With rev-vdW-DF2, we obtain for an ordered monolayer of the phosphonic acid C6H2F5O3P (R-PO(OH)2 → RPO3H* + H*, R = pentafluorophenyl, H* on a surface anion) on clean (0001) facet of α-phase Al2O3 (2.56 molecules per nm², 1 per cell) (remark: this kind of calculation missed its lab check; protons moved, so the layer isn't quite the equation's product; includes a rearrangement of the surface) a height of the monolayer's topmost atom above that of the uncoated surface, excluding hydrogen atoms of 8.7 Å.

Calculations on an In atom (bonded to 5 O; 3.15 Å from the defect) at an O vacancy holding two H (charge 0; as two H on metals; the missing O was bonded to 3 In and 1 Zn; nearest metals In at 2.0 Å, In at 2.1 Å, Zn at 2.5 Å, In at 2.6 Å and Zn at 3.2 Å) in amorphous In-Ga-Zn oxide (In:Ga:Zn = 2:1:3) with DFT (r2SCAN) (remark: not checked against measurements; a learned potential made the glass; with the core hole its sign may differ) yield an In 1s binding energy shift without final-state effects, relative to the In average in the defect-free film of 0.39 eV and a change in the atom's initial-state In 1s binding energy on introducing the defect of 0.15 eV.